Computed values

We ran DFT (LDA) on a (11-20) slab of V3CoNi2Si3 (P3m1) (5.6 Å thick layer) and found that its mean density of states in a window of roughly ±0.2 eV centred on EF is 0.993 states/eV per atom. When an isolated sheet of Cu2Te (cuprous telluride) (Cmcm) (thickness 1 layer) is calculated with HSE06+D3(BJ), the mean density of states in a window of roughly ±0.2 eV centred on EF is 0.327 states/eV per atom. When Zr4Ti3Mn5V4 (I4mm) is calculated with DFT (PBEsol), the calculated band gap is 0.0 eV. We ran DFT (PBEsol) on Cr substituting for B in wurtzite BP (P63mc) (1 in 36) and found that its ΔE_sub is 4.1 eV. When the (010) surface of MgZn6Ga2 (Immm) (14.9 Å film) is calculated with BEEF-vdW, the vacuum work function is 4.4 eV. When W substituting for Ti in L12 TiPt3 (Pm-3m) (1 in 8) is calculated with AM05 (remark: doubtful), the mean density of states in a window of roughly ±0.4 eV centred on EF is 0.925 states/eV per atom. When V4NiGa (Cmmm) is calculated with r²SCAN+rVV10, the volume is 13 Å³ per atom. We ran r²SCAN+D3(BJ) on Mg2SeI2 (P-3m1) and found that its E_form is -1.5 eV per atom. We ran DFT (PBEsol) on the point defect Pb_Sb in Ba6PtSb2 (P31m) (1 out of 6) and found that its ΔE_sub is 1.0 eV. We ran MACE-MPA-0 (machine-learned potential) on CsNdS2 (R-3m) and found that its volume is 32 Å³ per atom. When Hf3ZrRh2 (P4/mmm) is calculated with PET-OMAD-S (machine-learned potential), the bulk modulus B0 is 135 GPa. We ran optB88-vdW on a (100) slab of Ag3In (I4/mmm) (6.2 Å thick layer) and found that its vacuum work function is 4.2 eV. When Sb4As2TeS3 (Cm) is calculated with PET-OMat-S (machine-learned potential) (remark: doubtful: it includes the strain energy of another functional's geometry), the E_form is -0.1 eV per atom. When CoSn2 (I4/mcm) is calculated with AM05 (remark: doubtful: it includes the strain energy of another functional's geometry), the E_form is -0.2 eV per atom. When the (100) surface of FePd6Zn5 (C2/m) (6.5 Å film) is calculated with hybrid DFT (HSE06), the mean density of states in a window of roughly ±0.2 eV centred on EF is 0.294 states/eV per atom, the spin polarisation of the electronic states near the Fermi level is -6.18 % and the largest on-site spin moment is 3.624 μ_B. When the point defect Br_Se (site 2 of 5) in Ga7AlTe3Se5 (P3m1) (1 out of 15) is calculated with rVV10, the calculated HOMO-LUMO gap is 0.000 eV.